Calculations on the (010) surface of Bi2InSbTe6 (space group Imm2) (9.5 Å film) with HSE06 (remark: doubtful: it includes the strain energy of another functional's geometry) yield a surface energy of 0.2 J/m².

With r2SCAN+rVV10, we obtain for an As-for-Se substitution (next to 1 Cd, 1 Mg and 2 Zn) in monoclinic ordered Mg0.25Cd0.25Zn0.5Se (space group #8) (on 1 of 16 sublattice sites) a calculated widest gap near the Fermi level of 1.603 eV and a calculated gap between filled and empty levels of 0.000 eV.

Calculations on P substituting for Se in ZnIn2Se4 (space group P-42m) (1 in 16) with r2SCAN yield a lattice constant a of 5.800 Å, a lattice constant c of 5.707 Å, a mean distance from the doped site to its 3 nearest neighbours of 2.469 Å and a change in volume per atom of 0.064 %.

With PBEsol, we obtain for neutral Sc on the Pt site in tetragonal AuPt2Sc3 (space group #123) (24 atoms/cell) (remark: doubtful: the average over energy may be far from the value at the Fermi level itself, and can even change the other way) a density of states within about 0.4 eV of the Fermi level of 0.802 states/eV per atom.

With r2SCAN+D3(BJ)-ATM, we obtain for monoclinic In3Pd2Ca2 (space group #12) a density of states within about 0.2 eV of the Fermi level of 0.399 states/eV per atom.

With PBEsol, we obtain for Sr2Sn3O8 (space group C2/m) a median energy of the optical transitions of 8.597 eV.

With PET-OMat-S (machine-learned potential), we obtain for a Se-for-Nb substitution in ilmenite-type lithium niobate (on 1 of 8 sublattice sites) a substitution energy of 7.4 eV.

Calculations on the (100) surface of Ti3SnC (space group P4/mbm) (11.8 Å film) with PBEsol yield a surface energy of 2.3 J/m².